Simulation summary

[r2SCAN] orthorhombic LaMgGa (Imma, #74), NSP calculation: B0 = 54 GPa
[r2SCAN+U] triclinic MnBr2 (P-1, #2): density = 4.13 g/cm³, energy relative to competing phases = 48 meV per atom; vs expt.: MnBr2 (P-3m1): density 4.385 g/cm³ (298 K, specific gravity 25/4 C)
[r2SCAN] RbCuHgF6 (Imma): maximum local moment m_max = 1.16 Bohr magnetons, magnetization = 0.00 T, energetic preference for ferromagnetism over the lowest-lying alternative ordering = -95 meV per magnetic atom
[r2SCAN+rVV10] RbHgScF6 (Pmmm), no spin: shear modulus of elasticity = 24.8 GPa, elastic modulus = 66.4 GPa
[r2SCAN] orthorhombic LiThFeH5 (Imm2, #44): atomic volume = 9.7 Å3/atom
[PBEsol+DMFT at 600 K] rhombohedral Na2Mn3I8 (R-3m, #166): magnetic-ion contribution to the states at the poorer edge of that gap = 15 %
[r2SCAN] monoclinic Ca2Mn3Fe (C2, #5): density = 3.99 g/cm³, energy relative to competing phases = 190 meV per atom, cohesive energy Ec = 2.90 eV/atom, DOS at EF = 0.71 per eV per atom
[r2SCAN] monoclinic Cs4AgHgO4 (C2/m, #12): maximum local moment m_max = 0.37 Bohr magnetons, magnetization = 0.00 T, energetic preference for ferromagnetism over the lowest-lying alternative ordering = 0.0 meV per magnetic atom